Computed values

Formula & Symmetry & System & Theory & Remark & Result \\
\hline
antimony-doped germanium (Fd-3m) with a substitutional dopant concentration of 6.8×10²⁰ cm⁻³ (1.56 at.%) & - & periodic dopants in charge state q = 0, undoped lattice parameters from r2SCAN, w/o SOC, CB edge taken as E_c(L) & TASK on r²SCAN geometries & not checked against measurements & number of free electrons per dopant 1 \\
gaseous C5F10O⁺ & - & doublet, cation of: perfluoro(3-methyl-2-butanone) & ωB97X-D3(BJ) & - & shortest C-F bond length 1.299 Å; longest C-F bond length 1.336 Å; shortest C-C bond length 1.579 Å; longest C-C bond length 1.767 Å; C-O bond length 1.163 Å \\
amorphous In-Ga-Zn-O (In:Ga:Zn = 1:1:2) & - & O atom (bonded to 1 In and 3 Zn; 2.71 Å from the defect) at interstitial H (charge -1; as a hydroxyl; nearest metals Zn at 2.5 Å, Zn at 2.5 Å, Zn at 2.6 Å, Ga at 2.7 Å and In at 2.8 Å) & r2SCAN & not checked against measurements; a learned potential made the glass; metals trap two of the electrons, and in HSE06 such forms are almost never as stable as charge +1; includes a lasting rearrangement of the glass; without the cell's charged background, about 0.2 eV higher per unit of positive charge; with the core hole its sign may differ & initial-state O 1s binding-energy shift (relative to its element's mean in the defect-free film) -0.64 eV; initial-state O 1s binding-energy shift (relative to the same atom without the defect) -0.27 eV \\
wurtzite GaN & P63mc & O on N's site next to a vacancy of Ga, charge +1, spin 3/2, about Cs symmetry, nucleus: O with 3 Ga at 1.91 to 1.92 Å, part of the defect, 3.57 Å from the atom with the most spin & r²SCAN on HSE06 geometries & a state with opposed spins is lower; the ground state is unsure & quadrupole coupling eQVzz/h of ¹⁷O 4.87 MHz; net spin on the atom (in its Voronoi cell) 0.019 electrons \\
cubic Ni3Ga & Pm-3m, cubic & coherent twin boundary on (111) & LDA on r²SCAN geometries & not checked against measurements & fault energy 11.6 mJ/m² \\
α-cristobalite SiO2(101) with 4.9 single silanols per nm² & - & reaction O-H* + B(OEt)3 → O-B(OEt)2* + EtOH (first ligand exchange), 1.63 nm² cell & transition-state theory on r²SCAN+rVV10 & this method missed its lab check on barriers; a higher saddle may lie on the way & log10 of the rate constant of crossing the barrier in s⁻¹ (from the adsorbed state, 100 °C) 0.0; log10 of the rate constant of crossing the barrier in s⁻¹ (from the adsorbed state, 200 °C) 2.4; log10 of the rate constant of crossing the barrier in s⁻¹ (from the adsorbed state, 300 °C) 4.0; log10 of the rate constant of crossing the barrier in s⁻¹ (from the adsorbed state, 400 °C) 5.0 \\
cyclo[C(CH2CH3)(SiH2)CHCHCHCH] adsorbed on Ni-terminated δ-Ni2Si(100) (axes b < a < c) & - & - & optB88-vdW//rev-vdW-DF2 & the same calculation in rev-vdW-DF2 missed its lab check & formation energy (against CH4(g), SiH4(g) and H2(g)) 4.50 eV \\
zinc-blende SiGe & - & defect pair of O in an interstitial position and H in an interstitial position, an ordered alloy, charge +1, C1 symmetry, local vibrational mode: the 5th highest of 5 found about its light atoms, in a phonon gap & r2SCAN & its lab check passed, but had no case like this; further local modes may be missing & isotope shift of the harmonic wavenumber (D in place of the defect's H) -2.8 cm-1; harmonic H/D wavenumber ratio (D in place of the defect's H) 1.011; isotope shift of the harmonic wavenumber (¹⁸O in place of ¹⁶O at the defect's O) -5.2 cm-1 \\
WF6 adsorbed on bare RuAl(110) & - & coverage 1.00 per nm², reacted: split into WF4 (on Al and Ru) and 2 × F (on Al and Ru), 2 W-F bonds opened & rev-vdW-DF2 & the same calculation in r2SCAN+rVV10 missed its lab check; other products may be lower & reactive adsorption energy from the gas (negative if exothermic) -2.34 eV \\
amorphous HfO2 with 6.7 OH groups/nm² & - & C atom (bonded to H and 2 N; C-N 1.33 to 1.35 Å) of intact adsorbed 1,2,4-triazole, surface coverage 0.84 nm⁻² & PBEsol ΔSCF on r²SCAN+rVV10 geometries & not checked against measurements; one small patch, and a learned potential made the glass; less sure, as electrons probably drifted into a level that the hole pulls down & core-level C 1s binding-energy shift (relative to C bonded to H and 2 N in gaseous triazole, 1.32 and 1.36 Å from its heavy neighbours) -0.98 eV \\
slab model of the monoclinic Hf0.5Zr0.5O2 (100) surface (P21/c, free-standing, 6 cation layers) & - & layered Hf/Zr ordering, 1 adsorbed H2O per face, 27 Å² surface cell & one-shot HSE06 on r²SCAN+rVV10 orbitals and geometries & the same calculation in r2SCAN+rVV10 missed its lab check & surface energy (mean of both faces, relative to the crystal and free H2O at 0 K) 0.74 J/m²; energy change from the bare film (per H2O taken up, negative if favorable) -1.682 eV \\
clean Si(100)-p(2×2) surface with asymmetric dimers & - & I atom (bonded to Si; one of 3 alike) of intact adsorbed SiI4, surface coverage 0.85 nm⁻² & r²SCAN ΔSCF on r²SCAN+rVV10 geometries & not checked against measurements; at best metastable, as a reacted form is lower & initial-state part of the I 3d5/2 shift (relative to I bonded to Si in gaseous SiI4) 0.69 eV \\